Simulation summary

Calculations on IrAg₂Cu₂Al₅ (Cm) with HSE yield a ΔEf of -0.31 eV atom⁻¹.

With HSE12+SOC, we obtain for Au₂Cu₃NiIn₂ (Amm2) an average volume per atom of 15.4 Å³ per atom.

With GGA-PBEsol, we obtain for CsRbNaYCl6 (F-43m) a calculated energy band gap of 5.05 eV.

With rVV10, we obtain for CBr₃F₃Ge (C2/m) (under an applied pressure of 3 GPa) an average volume per atom of 20.1 Å³ per atom.

With SCAN, we obtain for Cs2SnCl2At2 (I4/mmm) an average volume per atom of 43.6 Å³ per atom.

With GGA-PBEsol, we obtain for In4SiS4 (Cc) (+1% uniaxial strain along [010]) (remark: doubtful) an electron band mass of 0.24 m_e.

With r²SCAN, we obtain for GeTa₄C₄Sn (I4̄) a volumetric mass density of 9.920 g cm⁻³, an average nearest-neighbor distance ⟨dNN⟩ of 2.127 angstrom, an a-axis length of 7.941 angstrom, a lattice constant c of 5.114 angstrom and an average nearest-neighbor distance at the 3-coordinate Ta site of 2.085 angstrom.

Calculations on Pb₂GeO₄ (lead orthogermanate) (P2₁/c) with EV93 yield a calculated Eg (direct) of 3.196 eV.

With DD-RSH-CAM, we obtain for C₅H₈NO₃PTe (P2₁/c) a calculated energy band gap of 4.40 eV.

Calculations on ScInC3N6 (Cm) (on the lattice of YScC3N6) with r²SCAN yield an average nearest-neighbor distance ⟨dNN⟩ of 1.390 angstrom and an average nearest-neighbor distance at the 7-coordinate In site of 2.385 angstrom.

Calculations on Ti₂SiWC₄ (P3m1) with r²SCAN yield an average volume per atom of 12.4 Å³ per atom.

With r²SCAN, we obtain for Mn₃SnN (Cmcm) (remark: doubtful: it relaxed to a cell whose proportions differ from the given one's by over 8%) a ΔEf of -0.21 eV atom⁻¹.

Calculations on Zn4PbGeO8 (C2/m) with HSE yield a calculated energy band gap of 2.28 eV.

Calculations on Cu5Fe (Cmmm) with BLYP yield a N(E) within ~0.2 eV of EF of 0.793 states/eV per atom, a spin polarization P close to the Fermi level of -66.28 % and a largest single-site spin moment (m_max) of 2.582 μB.

With MACE-MPA-0 (machine-learned potential), we obtain for Ti₄CuNi (P4/mmm) an average volume per atom of 15.1 Å³ per atom.

Calculations on HfTa2N (P4/nmm) with GGA-PBEsol yield an average volume per atom of 14.8 Å³ per atom.

With HSE06+BSE, we obtain for LuBiH₂O₂S₂ (Pm) (in the unit cell of YLuH₂O₂S₂) a real part of the complex refractive index at 589 nm with excitonic effects of 3.024.

With PET-OMat-S (machine-learned potential), we obtain for LaNiRhSn₂ (P4/nmm) a minimum optical phonon frequency ω_min at the Γ point (imaginary modes negative) of 51.16 cm-1.

Calculations on Ga₄N₂PAs (Cm) ([010]–[100] shear strain: +2.25%) with r²SCAN yield an average nearest-neighbor distance ⟨dNN⟩ of 2.077 angstrom, a shortest Ga–neighbor distance in the first coordination shell of 1.955 angstrom and a distance from gallium to the furthest atom in its first coordination sphere of 2.388 angstrom.

With r²SCAN, we obtain for Sn₄Si₉C (Cm) an average volume per atom of 21.7 Å³ per atom.

With r²SCAN, we obtain for LaZrPd₆ (P4/mmm) an average volume per atom of 17.3 Å³ per atom.

With TASK, we obtain for Sr₅Bi₂OS (P4/mmm) an electron band mass of 0.29 m_e.

Calculations on Hf5As4 (I4/m) with BEEF-vdW yield a N(E) within ~0.2 eV of EF of 0.577 states/eV per atom.

Calculations on Ta₂Mo₂S₇Te (P3m1) with vdW-DF3-opt1 yield a N(E) within ~0.4 eV of EF of 0.366 states/eV per atom.